According to r2SCAN meta-GGA, orthorhombic CdMg5S2Se3Te (Pmm2, no. 25) has an average electron effective mass of 0.30 m_e.
According to WC, cubic CrFeTi2 (Fm-3m, no. 225) has an average DOS within approximately ±0.2 eV of the Fermi level of 1.022 states/eV per atom, an avg. Fermi velocity vF of 3.196 10⁵ m/s, a spin polarisation in the vicinity of the Fermi level of -74.50 % and a largest atomic spin magnetic moment of 1.706 Bohr magnetons.
According to HSE06+D3(BJ), orthorhombic GaInS2Se (Cmc21, no. 36) has a B0 of 45 GPa.
According to r2SCAN meta-GGA, Ga4AlP2As3 (R3m) (remark: without LO-TO splitting) has a highest phonon wavenumber at q = 0 (without LO–TO splitting) of 418 cm⁻¹.
According to DD-r²SCANH, GaAlAs2 (Pmm2) has a calculated direct band gap of 2.107 eV.
At the DFT (PBEsol) level, rhombohedral Cu3K3P2 (R-3m, no. 166) shows a lowest zone-center optical phonon frequency (negative if imaginary) of 80.95 cm⁻¹.
According to DFT (PBEsol), L12 GeNi3 (-3% biaxial strain in the (111) plane) has a mean atomic volume of 10.5 Å³/atom.
According to PET-OMAD-S (machine-learned potential), Be2Zn3S4Te (R3m) has an elastic tensor component C44 of 32.85 GPa, a VRH Poisson's ratio of 0.286, a longitudinal sound speed in the polycrystalline material of 5.461 km s⁻¹, a speed of sound (shear waves, polycrystal) of 2.990 km s⁻¹ and a Debye temperature from elastic constants of 373.5 K.
According to HISS, cubic MoTaW2 (Fm-3m, no. 225) has a VRH Poisson's ratio of 0.326, a longitudinal sound speed in the polycrystalline material of 5.235 km s⁻¹, a speed of sound (shear waves, polycrystal) of 2.660 km s⁻¹ and a Debye temperature from elastic constants of 351.7 K.
At the rVV10 level, Mo2STe3 (P-3m1) (-1% biaxial strain in the (0001) plane) (remark: without LO-TO splitting) shows a highest phonon wavenumber at q = 0 (without LO–TO splitting) of 378 cm⁻¹.
According to DFT-LDA, tetragonal AuGaSe2 (P42/m, no. 84) has a lowest zone-center optical phonon frequency (negative if imaginary) of 39.90 cm⁻¹.
According to WC, rhombohedral Cl6CsCu2Rh (R-3, no. 148) (at 6 GPa) has a calculated electronic band gap of 0.61 eV.